[r2SCAN meta-GGA] SrAg4Sb2 (R-3m), Cd substituting for Ag (14-fold site), 25% Cd: DOS near EF (about ±0.4 eV) = 0.219 states/eV per atom
[r2SCAN meta-GGA] trigonal MnCu2 intermetallic (#164), (0001) surface, film 12.5 angstroms in thickness (remark: doubtful: it includes the strain energy of another functional's geometry): surface energy = 1.79 J/m2